Computed values

According to rev-vdW-DF2//r²SCAN+rVV10, the reaction Hf(OtBu)4 → Hf(OtBu)3* + OtBu* (Hf(OtBu)4 = tetrakis(tert-butoxo)hafnium) at a full inhibitor layer of 3-hexyne (bound by hexyne → C6H9* + ½ H2; 2.7 per nm²), less one molecule per cell, on bare (111) face of copper (slab cell with a surface area of 1.48 nm²) (remark: not checked against measurements; the inhibitors move aside, over an unknown barrier) has a transition-state level, with the zero of energy at the separated reactants of 1.47 eV, an activation barrier from the adsorbed state of 2.34 eV, a TS energy on the inhibited surface relative to that on the uninhibited surface, each at its best site of 1.82 eV and an adsorbed-product state energy with respect to the isolated reactants of 0.41 eV.

At the r²SCAN+rVV10 level, the etch step (*O)SiF3 + HCl(g) → *OH + SiClF3(g) (HCl breaking the last Si-O back bond; once the site has reacted with 1 HF) on α-quartz SiO2(0001) with 9.7 geminal silanols per nm² (1.44 nm² cell) shows a ΔZPE of activation from the adsorbed state of 0.04 eV, a ZPE correction to the transition-state energy (vs. separated reactants) of 0.10 eV, a ZPVE correction to the adsorption energy before reaction of 0.06 eV and a ZPE correction to the reaction energy (separated reactants → separated products) of 0.11 eV.

According to r²SCAN+rVV10, the etch step HBr(g) → Br (on 1 Ga) + H (on 1 OH) (HBr splitting its H-Br bond, starting over Ga and O) on hydroxylated β-Ga2O3(010), with 5.8 terminal OH and 5.8 bridging OH per nm² (1.37 nm² cell) (remark: not checked against measurements; no saddle was found; the barrier from the intact adsorbed state is unknown) has an Ea from the start of the path of 0.00 eV.

At the r²SCAN+rVV10//rev-vdW-DF2 level, the reaction CH2CH(CH)O* → CH2CH(C)O* + H* on Mo(111) (remark: the same calculation in rev-vdW-DF2 missed its lab check) shows a transition-state energy relative to the adsorbed reactant of 0.29 eV.

According to LC-ωPBE-D3(BJ)/SMD//B3LYP-D4 with no outer waters, the aqueous conversion of [Cu(C2HO4)(H2O)5]⁺ (octahedral, doublet, ligand bound by 1 carboxyl O, protonated at carboxyl O) to [Cu(C2HO4)(H2O)4]⁺ (square pyramidal, doublet, ligand bound by 1 carboxyl O, protonated at carboxyl O) (balanced by liquid water; ligand, in any protonation state: oxalate) (remark: not checked against measurements) has a standard Gibbs energy change at 25 °C of -4.0 kJ mol⁻¹.

At the r2SCAN level, an Al vacancy (VAl) in tantalum trialuminide (I4/mmm) (Wyckoff position 2b (Al), D0_22 phase) shows a ΔV_rel, 256-site supercell of -2.9 Å³ and a shortest vacancy–Ta distance of 2.75 Å.

According to HSE06, a P substitutional on Si (PSi) in 4H-silicon carbide (P6₃mc) (Wyckoff 2a site, 4-fold coordinated by C, mean neighbour distance 1.88 Å) (remark: this method missed its lab check) has a most positive stable charge state of 1 e and a minimum stable charge state of 0.00 e.

According to RPBE//r²SCAN+rVV10, the reaction O-H* + TaCl5 → O-TaCl4* + HCl (first ligand exchange) on hydroxylated monoclinic HfO₂(001) with 7.6×10¹⁴ cm⁻² bridging OH groups (lateral cell area of 1.06 nm²) (remark: r2SCAN+rVV10 missed its lab check on barriers; a lower path may exist; other bonds change too) has a reverse activation energy from the adsorbed products of 0.60 eV.

According to PBE0-D3(BJ), the gas-phase reaction Ge(OEt)2 → Ge(OH)(OEt) + C2H4 (remark: not checked against measurements) has a ΔH_rxn at 298 K of 67.1 kJ mol⁻¹ and a reaction entropy at 298 K and 1 bar of 160 J/(mol K).

According to r²SCAN+rVV10, an isolated Ir atom adsorbed at the B-type ledge of Co(0001) (triangular microfacet geometry) (remark: this method missed its lab check on barriers; the adatom is metastable, as it's lower once it enters or rearranges the surface; it may sink or react before it hops) has an activation energy for adatom hopping on the upper terrace of 0.013 eV and a diffusion barrier for hopping along the lower step edge of 0.466 eV.

At the HSE06 on r²SCAN geometries level, an In atom (bonded to 5 O; 3.18 Å from the defect) at interstitial H (charge -1; as a hydroxyl; nearest metals Zn at 2.3 Å, In at 2.6 Å, In at 2.7 Å, In at 3.0 Å and In at 3.0 Å) in amorphous oxide with a metal composition of In:Ga:Zn = 2:1:1 (remark: such values missed their lab check, which had only other elements; a learned potential made the glass; it may ionize in a larger cell; metals trap two of the electrons, and in HSE06 such forms are almost never as stable as charge +1) shows a ¹¹⁵In NMR quadrupolar coupling parameter C_Q of 237 MHz.

At the DD-r²SCAN level, an O vacancy paired with a Zn vacancy (VO–VZn) in IGZO (P2/m) (cation-ordered structure, O site coordinated by 2 Ga + 2 Zn, average distance 1.99 Å, total magnetic moment 0 μB for q = +2 and 1 μB for q = +1, metastable configuration for q = +2) (remark: may be a broken-symmetry spin state; one charge is never the lowest (negative U); such values missed their lab check) shows a vertical emission energy for radiative capture of an electron by the defect in charge state +2 of 1.82 eV and an optical ionization energy (vertical) for hole detrapping from charge +2 of 2.27 eV.

According to r²SCAN ΔSCF, a P substitutional on N paired with a P substitutional on N (PN–PN) in gallium nitride (charge +2, atom: Ga with 2 N at 1.85 Å, 2 P at 2.26 Å and 1 Ga at 2.71 Å, 2.3 Å from the defect) (remark: such values missed their lab check, which had only other elements) has a Ga 2p core-level binding energy shift from the defect-free crystal of 1.30 eV, an initial-state Ga 2p binding-energy shift with respect to the pristine crystal of 1.88 eV and a ΔEB(Ga 2p) due to final-state effects (vs. the pristine host) of -0.58 eV.

According to RPBE + harmonic transition-state theory on rescaled r²SCAN geometries and vibrations, Bᵢ migration in AlCTi₂ (P6₃/mmc) (along [001], the slowest diffusion direction) (remark: not checked against measurements) has a log₁₀[D(100 °C)/(m² s⁻¹)] of -42.3, a log₁₀[D(400 °C)/(m² s⁻¹)] of -26.2, a log₁₀[D(800 °C)/(m² s⁻¹)] of -18.7, an activation energy for diffusion from the Arrhenius slope at 400 °C of 2.67 eV and a log10 of the diffusion pre-exponential factor D0 (m²/s) at 400 °C of -6.1.

According to PW6B95-D3(BJ)//ωB97X-D3(BJ), the gas-phase protolysis Rh(acac)3 + CH3OH → Rh(CH3O)(acac)2 + Hacac (Hacac: acetylacetone (enol), acac: acetylacetonate) (remark: the same calculation in ωB97M-V missed its lab check on transition metals' reaction enthalpies) has a ΔrH(298 K) of 141.3 kJ mol⁻¹.

At the r²SCAN on r²SCAN+rVV10 geometries level, an O atom (in C4H12HfO4; bonded to C and Hf; accepting an H bond from N) of reacted Hf(OMe)4 (turned into C4H12FHfO4 (with F from the slab, on Si)) on β-Si3N4(0001) with 6.0 F and 6.0 NH per nm² (surface concentration Γ = 0.67 nm⁻²) (remark: other products may be lower) shows a ground-state q_Bader(O) of -1.22 e, an O Bader charge (core-hole state, incl. hole charge) of -0.70 e and a ΔN_Bader of the adsorbate (core-hole state minus ground state, overestimates charge transfer) of 0.10.

At the ωB97M-V//ωB97X-D3(BJ) level, the gas-phase dissociation Mo(NtBu)⁺ → Mo⁺ + NtBu (remark: not checked against measurements; unsure, as CCSD(T) disagrees) shows a dissociation energy at 0 K of 4.26 eV.

At the PBE0-D3(BJ)/SMD//B3LYP-D4 level, the aqueous cleavage of the Si-O bond of Si(OH)2-O in the ring Si(OH)2O(SiH2O)3 (a cluster model of SiO2) by F⁻ (3 added explicit waters, c(etchant) = 1 mol/L, along the associative path) (remark: this method missed its lab check; the change with temperature is unreliable) shows a log10 of the Eyring rate constant per bond (s⁻¹) at 80 °C and 1 M etchant of 2.0.

At the r²SCAN+rVV10 level, polar orthorhombic (Pca21) HfO2 with Si on 6.25% of the cation sites ((111) film at 0% biaxial strain, one quasi-random Hf30Si2O64 cell) shows a mass density ρ of 10.139 g/cc and an effective polar phonon wavenumber of 293 1/cm.

According to r²SCAN-D4//PBE0-D3(BJ), the gas-phase reaction Ti(NHMe)(OMe)3 → TiH(OMe)3 + HN=CH2 (remark: not checked against measurements) has a ΔH_rxn at 298 K of 206.4 kJ mol⁻¹.

According to r2SCAN, B1-phase Al₀.₆₇Sc₀.₃₃N with B occupying 4.17% of cation sites (zero stress, one Al₃₀Sc₁₆B₂N₄₈ special quasirandom structure (SQS)) (remark: the same calculation in r2SCAN+rVV10 missed its lab check) has a ΔE relative to wurtzite of 152.8 meV per formula unit.

At the PBE0-D3(BJ) level, the gas-phase reaction Al(C2H5)3 → Al(C2H5) + CH3CH2CH2CH3 (remark: not checked against measurements) shows a ΔrH(298 K) of 122.7 kJ mol⁻¹ and a reaction entropy at 298 K and 1 bar of 151 J/(mol K).

At the ωB97M-V//ωB97X-D3(BJ) level, the gas-phase ligand exchange Rh(CH2CHCH2)(CO)2 + Si2H6 → RhH(CO)2 + CH2CHCH2SiH2SiH3 (remark: not checked against measurements; a lower saddle may exist) shows a TS enthalpy at 298 K relative to separated reactants (singlet pathway, step 1 of 2) of -1.6 kJ mol⁻¹.

At the RPBE ΔSCF on r²SCAN+rVV10 geometries level, a surface Ta atom (bonded to H and 5 N; 0.5 Å below the adsorbate-free surface's top heavy atom) beside reacted HF (split into F (on Ta) and H (on Ta)) on bare cubic TaN(100), distorted (coverage 0.65 per nm²) (remark: its lab check passed, but had no case like this; the thin slab distorts; the surface is metastable, as it has a lower form; the slab is probably too thin, so it may be 0.4 eV off; other products may be lower) shows a Ta 4f7/2 core-level shift with respect to the substrate line of -0.32 eV.

At the PBE0-D3(BJ)/SMD//B3LYP-D4 with no outer waters level, the aqueous conversion of [Cu(NH2OH)2(H2O)]⁺ (T-shaped, singlet, ligand bound by 2 amine N, protonated at O on N ×2) to [Cu(NH2OH)2]⁺ (linear, singlet, ligand bound by 2 amine N, protonated at O on N ×2) (balanced by liquid water; ligand, in any protonation state: hydroxylamine) (remark: not checked against measurements) shows a standard Gibbs energy change at 25 °C of 4.7 kJ mol⁻¹.

At the r²SCAN + Boltzmann transport with a constant mean free path level, Ni2Zn3Si (Fd-3m) (r2SCAN structure) (remark: this method missed its lab check) shows an ordinary low-field Hall coefficient RH at 295 K (negative for electrons) of 2.19 ×10⁻¹⁰ m³/C.

At the r2SCAN level, a C substitutional on Al paired with the H interstitial (C_Al–Hᵢ) in sapphire (alumina) (net charge 0 e) shows an average Bader charge of 3 O atoms 1.7 Å from the defect center of -1.41 e, an average Bader charge of 3 O atoms 2.2 Å from the defect center of -1.64 e, an atoms-in-molecules (AIM) charge of one aluminum atom 2.7 Å from the defect's center of 2.52 e, an average Bader charge of 3 Al atoms 2.8 Å from the defect center of 2.51 e, an atoms-in-molecules (AIM) charge of one aluminum atom 3.2 Å from the defect's center of 2.51 e and an average Bader charge of 3 O atoms 3.4 Å from the defect center of -1.67 e.

At the rev-vdW-DF2 level, Al(CH₃CH(CH₂)CH₃)2F on Al-terminated γ-TiAl(110) shows a change in zero-point energy upon adsorption of -0.01 eV, a net QTAIM charge on the adsorbate of -0.90 e, a change in work function due to adsorption of one adsorbate per 1.83 nm² of -0.06 eV and a highest harmonic vibrational frequency of the adsorbate of 3023 1/cm.

According to RPBE-D3//r²SCAN+rVV10, HF on unpassivated GaAs(110) (molecular adsorbate, areal density 0.74 nm⁻²) (remark: the same calculation in r2SCAN+rVV10 missed its lab check) has a binding energy to the surface (negative if bound) of -0.38 eV.

At the r2SCAN level, polar orthorhombic (Pca21) HfO2 with Zr on 50% of the cation sites (stress-free, one quasi-random Hf16Zr16O64 cell, single domain, axis 1 the long one and 3 along the polarization as counted from fluorite) (remark: not checked against measurements) shows a piezoelectric coefficient e33 of -1.37 C m⁻², a piezoelectric coefficient e31 of -1.87 C m⁻², a piezoelectric coefficient e32 of -1.66 C m⁻², a piezoelectric coefficient e15 of -0.30 C m⁻² and a piezoelectric coefficient e24 of 0.68 C m⁻².

At the PBE0-D3(BJ) level, the gas-phase reaction Si(NMe2)3(OEt) → SiH(NMe2)3 + MeCHO shows a transition-state imaginary wavenumber (magnitude) of 410 1/cm, an internuclear distance of the partially broken C-H bond in the activated complex of 1.399 Å, an internuclear distance of the partially broken Si-O bond in the activated complex of 2.267 Å and a length of the incipient Si-H bond at the first-order saddle point of 1.625 Å.

At the r²SCAN+rVV10 level, NbOI₂-structured NbOI₂ in the monolayer limit (after relaxation of an initially polar structure) (remark: not checked against measurements) shows a minimum Nb–O distance for 6-fold coordinated Nb of 1.84 Å, a longest Nb–O bond length (6-fold coordinated Nb) of 2.05 Å, a minimum Nb–I distance for 6-fold coordinated Nb of 2.78 Å and a longest Nb–I bond length (6-fold coordinated Nb) of 2.90 Å.